Calculated properties

Formula  Space group  Case  Method  Remark  Result
a-SiO₂ (4.1 Si-CH₃/nm²)  -  Cl atom (bonded to Ta; Cl-Ta 2.25 Å) of intact adsorbed TaCl5, adsorbed at a surface density of 0.69 × 10¹⁴ per cm²  r²SCAN+rVV10  one small patch, and a learned potential made the glass  height z (z = 0 at the top heavy atom of the adsorbate-free surface) 3.6 angstrom
isolated system of one neutral neon atom and one neutral krypton atom  -  ΔE = E_pair − ΣE_atom, lowest electronic state identified  scalar-relativistic LDA  the same calculation in r2SCAN missed its lab check on noble gases' repulsion below 80 eV  interatomic potential energy U(r) at r = 1 Å 62.89 eV; interatomic potential energy U(r) at r = 1.1 Å 42.79 eV; interatomic potential energy U(r) at r = 1.2 Å 30.32 eV; interatomic potential energy U(r) at r = 1.3 Å 21.99 eV; interatomic potential energy U(r) at r = 1.4 Å 15.99 eV; interatomic potential energy U(r) at r = 1.5 Å 11.50 eV
a-InZnO (In:Zn = 1:5)  -  Zn atom (bonded to 4 O at 1.98 to 2.13 Å), undefected host, quenched structure no. 1  LAK on r²SCAN geometries  such values missed their lab check; a learned potential made the glass  ⁶⁷Zn C_Q 21.4 MHz
P21/c HfO₂ with 3.12% of the cations replaced by Sc and 3.12% by Ta  -  fully relaxed, single Hf₃₀ScTaO₆₄ SQS  r²SCAN+rVV10  -  Z*(Sc), mean 3.97 e; Z*(Hf), mean 5.15 e; Z*(Ta), mean 6.16 e; Z*(O), mean -2.57 e
gaseous ZnCl(dmae)  -  name: chloro(2-dimethylaminoethoxo)zinc  binary-encounter-Bethe (BEB) theory on Hartree-Fock orbitals with an ωB97M-V threshold  not checked against measurements  total EI cross section (10 eV) 0.0865 Å²; total EI cross section (12 eV) 0.474 Å²; total EI cross section (15 eV) 2.02 Å²; total EI cross section (20 eV) 5.66 Å²; total EI cross section (30 eV) 11.6 Å²; total EI cross section (50 eV) 17.1 Å²
an extra Rh atom in amorphous Si3N4  -  charge +3, Fermi level at mid-gap, mean over cells' lowest sites  HSE06 on r²SCAN geometries  not checked against measurements; a learned potential made the glass; charge or spin leaves the guest in some cells; an electronic state is unsure; the guest binds to a flaw of the glass in some cells  solution energy relative to a free rhodium atom 0.22 eV
bare monoclinic HfO2(-111)  -  ordered monolayer of the carboxylic acid C13H23F3O2 (R-COOH → RCOO* + H*, R = 12,12,12-trifluorododecyl, H* on a surface anion), 4.58 molecules per nm², 2 per cell  optB88-vdW on rev-vdW-DF2 geometries  this kind of calculation missed its lab check; such changes were mostly too negative  coating-induced vacuum level shift without band bending 1.28 eV
SiH-covered Si-terminated IrSi(011) (cell axes b < a < c)  -  1.57 nm² of surface per periodic cell  RPBE//rev-vdW-DF2  not checked against measurements  adsorbate formation energy averaged over the layer, 0.6 nm⁻², with chemical potentials set by SiH₄(g) and H₂(g) -0.72 eV; adsorbate formation energy averaged over the layer, 2.5 nm⁻², with chemical potentials set by SiH₄(g) and H₂(g) -0.92 eV; adsorbate formation energy averaged over the layer, 5.7 nm⁻², with chemical potentials set by SiH₄(g) and H₂(g) -0.75 eV; adsorbate formation energy averaged over the layer, 6.4 nm⁻², with chemical potentials set by SiH₄(g) and H₂(g) -0.66 eV; adsorbate formation energy averaged over the layer, 7.6 nm⁻², with chemical potentials set by SiH₄(g) and H₂(g) -0.51 eV; adsorbate formation energy averaged over the layer, 12.7 nm⁻², with chemical potentials set by SiH₄(g) and H₂(g) -0.10 eV
interstitial Cu in amorphous TeO₂  -  q = -1, average of the lowest-energy sites of the cells  r²SCAN  this method missed its lab check; a learned potential made the glass  minimum interatomic distance to Cu 1.99 angstrom
reaction 3/4 WSi2(s) + WCl6(g) → 7/4 W(s) + 3/2 SiCl4(g)  -  -  rev-vdW-DF2  this method missed its lab check, putting depositions too far uphill  electronic energy of reaction -2.45 eV; free energy of reaction, ΔG_r, at 200 °C and a partial pressure of 1 bar for each gas -2.86 eV; free energy of reaction, ΔG_r, at 300 °C and a partial pressure of 1 bar for each gas -2.95 eV; free energy of reaction, ΔG_r, at 400 °C and a partial pressure of 1 bar for each gas -3.03 eV
initially clean Si(100)-p(2×2) with buckled dimers after adsorption of 3.4 HF molecules per nm²  -  removal of one surface atom as SiF2(g), simulation cell with a 1.18 nm² cross-section parallel to the surface  RPBE//r²SCAN+rVV10  not checked against measurements; an upper bound  lowest removal energy found among the sites, with any ligands supplied by the surface 4.29 eV
[AsO₂(OH)₂]- in aqueous media  -  tetrahedral, spin multiplicity 1  ωB97M-V/SMD//B3LYP-D4 with no outer waters  -  energy of the highest occupied molecular orbital -10.244 eV; E(LUMO) (may correspond to a diffuse state) 0.754 eV; ΔE_solv (continuum model) -327.8 kJ mol⁻¹; dipole moment relative to the centre of mass 7.17 D
clean (1̄11)-oriented slab of monoclinic ZrO₂  -  ligand transfer O* + Hhfac → O-H* + hfac*, which hands hfac to a top Zr atom (originally bonded to 6 O), simulation cell with a 1.33 nm² cross-section parallel to the surface  RPBE//r²SCAN+rVV10  not checked against measurements  energy change from the separated reactants to the product -0.46 eV; reaction energy (from the separated reactants to the product, in the surface's lowest form found) -0.78 eV
thermal ALD of NbSi2 on Si-terminated NbSi2(10-12) from NbF5, then Si2H6  -  doses: 10 Pa for 2 s then 100 Pa for 10 s, with 5 s purges  a mean-field microkinetic model on rev-vdW-DF2 (worse than guessing on published processes)  this model missed its lab check; saturation is unsure, as dense layers rebuild the surface; a dose's limit may be the assumed depth at some temperatures  ALD window lower temperature limit, 50–400 °C scan 125 °C; ALD window upper limit (scan range 50–400 °C) 400 °C
the reaction CH3N(CH2)CH3* → CH3N(CH)CH3* + H* on Al/Ni-terminated NiAl(110)  -  -  rev-vdW-DF2  -  stretched C-H bond length in the TS geometry (bond breaking) 1.77 angstrom; absolute value of the transition-state imaginary frequency, frozen slab 757 cm⁻¹; net adsorbate charge at the transition state from Bader analysis -1.03 e; E_ZPE(TS) − E_ZPE(IS) -0.16 eV
aqueous [Ag(C5H7O2)(H2O)]  -  linear, singlet, ligand bound by 1 C; ligand, in any protonation state: acetylacetonate  B3LYP-D4/C-PCM with no outer waters  -  bond distance R(Ag–C) to the ligand 2.187 angstrom; Ag–OH2 bond length 2.212 angstrom
SrAg₂  Imma  r²SCAN geometry, a < b < c setting  r²SCAN+SOC + Boltzmann transport with a constant mean free path  the same calculation in r2SCAN missed its lab check  Hall carrier concentration n_H at 295 K (from the magnitude of the mean R_H) 1.81 ×10²² cm⁻³; Hall mobility μ_H at 295 K per nanometer of mean free path 1.84 cm² V⁻¹ s⁻¹
O⁺ fragment ion production via e⁻ + Re(O)H → ReH + O⁺ + 2e⁻ in the gas phase  -  -  CCSD(T)//ωB97X-D3(BJ)  not checked against measurements; some of this molecule's thresholds have a large triples correction; includes a large, rough spin-orbit shift; a ground state's spin is unsure  minimum energy thermochemically required for the reaction at 0 K 19.84 eV
amorphous InGaZnO₄ with a low mass density of 5.24 g cm⁻³  -  In atom (bonded to 5 O; 3.61 Å from the defect) at interstitial H (charge -1; as a hydroxyl; nearest metals Zn at 2.5 Å, In at 2.5 Å, In at 2.6 Å, Zn at 2.6 Å and In at 3.6 Å)  LAK on r²SCAN geometries  such values missed their lab check, which had only other elements; a learned potential made the glass; metals trap two of the electrons, and in HSE06 such forms are almost never as stable as charge +1; includes a lasting rearrangement of the glass  C_Q (e²qQ/h) of ¹¹⁵In -367 MHz
the intermediate in the aqueous cleavage of the Si-O bond of Si(C2H5)(OH)2-OSiH3 (a cluster model of a low-k film or a silane's monolayer) by OH⁻  -  3 further explicit waters, etchant at 1 mol/L, associative path; at this point: adduct  B3LYP-D4/C-PCM  -  length of the Si–O bond to the leaving group 1.860 angstrom
amorphous Si3N4 with 4.3 NH2 and 4.3 NH per nm²  -  reaction [CHO2]* + MoCl5 → Cl* + [CHO2]MoCl4 at a full inhibitor layer of HCOOH (bound by HCOOH + NH2* → CHO2* + NH3; 4.3 per nm²), less one molecule per cell,, 1.16 nm² cell  r²SCAN+rVV10  an unconfirmed saddle; one patch of a glass that a learned potential made; the slab has a lower form  Bader charge on the reacting Si atom in the transition state 3.15 e; Bader charge on the reacting O atom in the transition state -1.35 e; Bader charge on the reacting Mo atom in the transition state 2.15 e; Bader charge on the reacting Cl atom in the transition state -0.67 e
atomic H adsorbed on Mo(110) precovered with 1.8 CH2CHCHCH2 per nm²  -  1.12 nm² cell  rev-vdW-DF2  -  Bader net charge Q_ads -0.46 e; work function shift upon adsorption 0.03 eV; highest adsorbate normal-mode frequency (harmonic approximation) 1230 cm⁻¹
a-In–Ga–Zn–O with cation ratio In:Ga:Zn = 1:1:4  -  Zn atom (with a share of the trapped electrons; neighbours O at 1.96, 2.09 and 2.19 Å; nearest metal Ga at 2.57 Å; 1.72 Å from the defect) at an O vacancy (charge 0; the missing O was bonded to 1 In, 1 Ga and 2 Zn; nearest metals Ga at 1.6 Å, Zn at 1.7 Å, In at 2.4 Å, Zn at 2.6 Å and Zn at 3.3 Å)  r²SCAN  such values missed their lab check; a learned potential made the glass  ⁶⁷Zn C_Q -23.5 MHz; quadrupolar asymmetry parameter η_Q 0.72
a-In–Ga–Zn–O with cation ratio In:Ga:Zn = 1:1:2  -  O vacancy holding one H (charge 0; as H on metal; the missing O was bonded to 1 Ga and 2 Zn; nearest metals Ga at 1.8 Å, Zn at 2.1 Å, Zn at 2.7 Å, Zn at 2.8 Å and Zn at 3.7 Å)  HSE06 on r²SCAN geometries  not checked against measurements; a learned potential made the glass; it may ionize in a larger cell; this form is never the stable one in HSE06  overall ESR hyperfine broadening from In, Ga and H nuclei (standard deviation σ) 19.4 mT; RMS field spread σ_B of the whole In, Ga and H EPR hyperfine pattern about its center of gravity (largest single-nucleus contribution excluded) 15.1 mT; spin participation number divided by the number of atoms in the cell (N ≈ 160) 0.050